DFT results

compound	symmetry	system	method	remark	result
C6H6N2O2Te	P-1	-	PET-OMat-S+D3(BJ) (machine-learned potential)	-	lowest optical phonon at the zone centre (negative if imaginary) 39.28 cm⁻¹
Hf2Cu4Te5S	Cm	-	MACE-MPA-0 (machine-learned potential)	-	lowest optical phonon at the zone centre (negative if imaginary) 40.88 cm⁻¹
GaIn2Sc2N5	R-3m	-	PBEsol0	-	lowest optical phonon at the zone centre (negative if imaginary) 83.22 cm⁻¹
Lu4SbSe3	I4/mmm	-	HSE06	-	lowest optical phonon at the zone centre (negative if imaginary) 42.58 cm⁻¹
CBr4N2S3	Pna21	pressurized to 1 GPa	PET-OMAD-S+D3(BJ) (machine-learned potential)	-	lowest optical phonon at the zone centre (negative if imaginary) 36.57 cm⁻¹
Na2WBr6	Fm-3m	-	MACE-MPA-0 (machine-learned potential)	-	lowest optical phonon at the zone centre (negative if imaginary) -68.30 cm⁻¹
SnMgCl6	P312	-	PBEsol	-	lowest optical phonon at the zone centre (negative if imaginary) 88.40 cm⁻¹; mean electronic relative permittivity 3.871; long-wavelength refractive index (mean over directions) 1.967
Co2BeSi	P4/mmm	-	PET-OMat-S (machine-learned potential)	-	lowest optical phonon at the zone centre (negative if imaginary) 187.8 cm⁻¹
WSnS4	P-4m2	-	PET-OMat-S (machine-learned potential)	-	lowest optical phonon at the zone centre (negative if imaginary) 51.55 cm⁻¹
HgCd4Te2Se3	Cm	-	PBEsol	doubtful: it relaxed to a cell whose proportions differ from the given one's by over 8%	lowest optical phonon at the zone centre (negative if imaginary) 19.04 cm⁻¹
Fe5BGe2	I4/mcm	-	PET-OMat-S (machine-learned potential)	-	lowest optical phonon at the zone centre (negative if imaginary) -166.1 cm⁻¹
BiCa2I	P3m1	-	PET-OMat-S+D3(BJ) (machine-learned potential)	-	lowest optical phonon at the zone centre (negative if imaginary) 45.21 cm⁻¹
Bi2Ca2S7	Imma	-	MACE-MPA-0 (machine-learned potential)	-	lowest optical phonon at the zone centre (negative if imaginary) -122.5 cm⁻¹
Ge5SnS5Te	P3m1	-	SevenNet-l3i5 (machine-learned potential)	-	lowest optical phonon at the zone centre (negative if imaginary) 10.95 cm⁻¹
Al4PdCo2	Imm2	-	PBEsol	-	lowest optical phonon at the zone centre (negative if imaginary) 71.93 cm⁻¹
BaAl4O7	C2/c	-	rigid-ion Morse (force field)	-	lowest optical phonon at the zone centre (negative if imaginary) 61.88 cm⁻¹
Al3Ru2Mn	P4/mmm	-	SevenNet-l3i5 (machine-learned potential)	-	lowest optical phonon at the zone centre (negative if imaginary) 88.66 cm⁻¹
CdBe4Te5	I-4m2	-	PBEsol	-	lowest optical phonon at the zone centre (negative if imaginary) 38.64 cm⁻¹; onset of strong absorption (10 per μm) 2.715 eV; reflectance at 589 nm 28.22 %; refractive index at 589 nm 3.266; extinction coefficient at 589 nm 0.015; refractive index at 193 nm 1.214
La6ZnCuAl6Si4	P-62m	-	PET-MAD-S 1.6 (machine-learned potential)	-	lowest optical phonon at the zone centre (negative if imaginary) 65.67 cm⁻¹
PdCoS2	P-6m2	-	PBEsol	-	lowest optical phonon at the zone centre (negative if imaginary) 88.25 cm⁻¹
In7As5Sb2	R3m	-	PET-OMAD-S+D3(BJ) (machine-learned potential)	-	lowest optical phonon at the zone centre (negative if imaginary) 21.56 cm⁻¹
CuZnPt2Mn4	C222	-	SevenNet-l3i5 (machine-learned potential)	-	lowest optical phonon at the zone centre (negative if imaginary) -38.74 cm⁻¹
Cd5MgS4Te2	P3m1	-	BEEF-vdW	-	lowest optical phonon at the zone centre (negative if imaginary) 19.19 cm⁻¹
Ag2BaGe3	P6/mmm	-	SevenNet-l3i5 (machine-learned potential)	-	lowest optical phonon at the zone centre (negative if imaginary) -54.11 cm⁻¹